Computed values

| formula | symmetry | case | theory | remark | result |
|---|---|---|---|---|---|
| YGa2N3 | Cmcm | - | r2SCAN | - | lowest q = 0 optical phonon frequency ν_opt (minus sign if imaginary) -293.3 1/cm |
| Na2CaH2Cl2 | P4/mmm | - | LDA | - | lowest q = 0 optical phonon frequency ν_opt (minus sign if imaginary) -399.5 1/cm |
| ordered In0.2Ga0.8As | I-4m2 | - | PBEsol | - | lowest q = 0 optical phonon frequency ν_opt (minus sign if imaginary) 45.74 1/cm |
| NbPtNi | Imm2 | - | LDA | - | lowest q = 0 optical phonon frequency ν_opt (minus sign if imaginary) 143.6 1/cm |
| rock salt TiN | - | +3% biaxial strain in the (001) plane | PBE | - | lowest q = 0 optical phonon frequency ν_opt (minus sign if imaginary) 416.1 1/cm |
| Ti | P6/mmm | - | r2SCAN | - | lowest q = 0 optical phonon frequency ν_opt (minus sign if imaginary) 154.3 1/cm |
| LaTaO4 | P-4m2 | - | PBEsol | - | lowest q = 0 optical phonon frequency ν_opt (minus sign if imaginary) -205.4 1/cm |
| 2H-GaSb | - | +0.5% biaxial strain in the (0001) plane | r2SCAN | - | lowest q = 0 optical phonon frequency ν_opt (minus sign if imaginary) 42.46 1/cm |
| ordered Hf0.25Zr0.75N | R-3m | - | PET-MAD-S 1.6 (machine-learned potential) | - | lowest q = 0 optical phonon frequency ν_opt (minus sign if imaginary) 100.2 1/cm |
| indium manganese chloride InMnCl3 | R3m | - | PBEsol | not the ground state | lowest q = 0 optical phonon frequency ν_opt (minus sign if imaginary) 22.50 1/cm |
| ordered GaTe0.25Se0.5S0.25 | P3m1 | -1.5% biaxial strain in the (0001) plane | PET-MAD-S 1.6+D3(BJ) (machine-learned potential) | - | lowest q = 0 optical phonon frequency ν_opt (minus sign if imaginary) 19.75 1/cm |
| aluminum sulfide Al2S3 | R-3c | +1% biaxial strain in the (0001) plane | PBE | - | lowest q = 0 optical phonon frequency ν_opt (minus sign if imaginary) 162.6 1/cm |
| PdCuPtSn | F-43m | - | SevenNet-l3i5 (machine-learned potential) | - | lowest q = 0 optical phonon frequency ν_opt (minus sign if imaginary) 94.18 1/cm |
| ordered Zn0.5Cd0.5 | Fd-3m | - | PBEsol | - | lowest q = 0 optical phonon frequency ν_opt (minus sign if imaginary) 77.78 1/cm |
| TaGeC2 | P63mc | - | LDA | - | lowest q = 0 optical phonon frequency ν_opt (minus sign if imaginary) 49.13 1/cm |
| ordered Mg0.5Zn0.5O | R-3m | -3% uniaxial strain along [0001], other dimensions held | PBEsol | - | lowest q = 0 optical phonon frequency ν_opt (minus sign if imaginary) 185.8 1/cm; ε_∞ (isotropic average) 3.971 |